BaZnMgTe3 [Cmcm] was studied in PET-MAD-S 1.6 (machine-learned potential), where its min. optical phonon freq. at Γ (imag. as negative) equals -58.90 1/cm.
Within PBEsol, ZrCu2Ga [P4/mmm] is found to have a min. optical phonon freq. at Γ (imag. as negative) of 82.85 1/cm.
Within SevenNet-l3i5 (machine-learned potential), ZnGaAsO [Pca21] is found to have a min. optical phonon freq. at Γ (imag. as negative) of 52.10 1/cm.
HgBiOSe [C2] (in the unit cell of HgBiOS) was studied in r²SCAN, where its min. optical phonon freq. at Γ (imag. as negative) equals 20.46 1/cm, its average high-frequency dielectric constant equals 10.38 and its orientationally averaged refractive index in the long-wavelength limit equals 3.222.
Co2NbSi2 [I4/mmm] (+1.6% biaxial strain in the (100) plane) was studied in r²SCAN, where its min. optical phonon freq. at Γ (imag. as negative) equals 142.0 1/cm.
CuMn2InTe4 [I-42m] was studied in HSE06, where its min. optical phonon freq. at Γ (imag. as negative) equals 50.15 1/cm.
Within HSE06+D3(BJ), Ca2PbBr6 [C2/m] (+1.2% biaxial strain in the (001) plane) is found to have a min. optical phonon freq. at Γ (imag. as negative) of 11.80 1/cm.
Within PBEsol, PtAg3 [Pm-3m] (under 8 GPa pressure) is found to have a min. optical phonon freq. at Γ (imag. as negative) of 130.6 1/cm.
Within SevenNet-l3i5 (machine-learned potential), Ca2PtAuN [P4/mmm] is found to have a min. optical phonon freq. at Γ (imag. as negative) of 29.07 1/cm.
Within r²SCAN, ZnHfO3 [R3c] (under uniaxial strain of +0.75% in the [1-100] direction) is found to have a min. optical phonon freq. at Γ (imag. as negative) of 79.03 1/cm, an average high-frequency dielectric constant of 4.387 and an orientationally averaged refractive index in the long-wavelength limit of 2.095.
LiSr2AgO4 [P4/mmm] (+3% uniaxial deformation along [001], cell otherwise fixed) was studied in r²SCAN, where its min. optical phonon freq. at Γ (imag. as negative) equals 87.37 1/cm.
Within optB88-vdW, 1T-hafnium disulfide [P-3m1] (under 2 GPa pressure) is found to have a min. optical phonon freq. at Γ (imag. as negative) of 154.7 1/cm.
Within rev-vdW-DF2, delafossite LaCuO2 [R-3m] (under biaxial strain of -2.4% in the (0001) plane) (remark: doubtful: the differences between the cells may be largely numerical noise or rounding) is found to have a min. optical phonon freq. at Γ (imag. as negative) of 107.6 1/cm.
RhBr3 (rhodium(III) bromide) [C2/m] (under 2 GPa pressure) was studied in HSE06+D3, where its min. optical phonon freq. at Γ (imag. as negative) equals 79.60 1/cm.
Within r²SCAN, TiNi2Si2 [I4/mmm] is found to have a min. optical phonon freq. at Γ (imag. as negative) of 168.2 1/cm.
Sr3Hf2PbO9 [P-3m1] was studied in SevenNet-l3i5 (machine-learned potential), where its min. optical phonon freq. at Γ (imag. as negative) equals -132.8 1/cm.
Within PBEsol, SrCuInS3 [Cmcm] is found to have a min. optical phonon freq. at Γ (imag. as negative) of 42.18 1/cm.
Cd5ZnSeS3Te2 [Cm] (under biaxial strain of -3% in the (010) plane) was studied in Stillinger-Weber (force field), where its min. optical phonon freq. at Γ (imag. as negative) equals 71.62 1/cm.
Within r²SCAN, TlScS2 [P63/mmc] is found to have a min. optical phonon freq. at Γ (imag. as negative) of 33.47 1/cm, a directionally averaged lattice thermal conductivity κL at room temperature of 2.218 W m-1 K-1, a phonon thermal conductivity κph in the plane normal to c at room temperature of 2.839 W m-1 K-1, a c-axis κ_lat at room temperature of 0.975 W m-1 K-1 and a lattice thermal conductivity (κxx + κyy + κzz)/3 at room temperature with one isotope per element of 2.224 W m-1 K-1.
Within MACE-MPA-0 (machine-learned potential), MgScRh [P-62m] is found to have a min. optical phonon freq. at Γ (imag. as negative) of 65.94 1/cm.
ordered Hg0.75Zn0.25Te [Amm2] (under 2 GPa pressure) was studied in LDA, where its min. optical phonon freq. at Γ (imag. as negative) equals 10.04 1/cm.
Within rVV10, TiMoTe4 [Pmmn] (in the unit cell of ZrMoTe4) is found to have a min. optical phonon freq. at Γ (imag. as negative) of 15.89 1/cm.
Within HSE06, ordered In0.5Ga0.5As0.5P0.5 [P-4m2] (+1.5% uniaxial deformation along [001], cell otherwise fixed) is found to have a min. optical phonon freq. at Γ (imag. as negative) of 55.09 1/cm.
Within r²SCAN, ordered Ga0.25Al0.75As0.5P0.25Sb0.25 [Pm] (under biaxial strain of -0.5% in the (001) plane) is found to have a min. optical phonon freq. at Γ (imag. as negative) of 58.50 1/cm.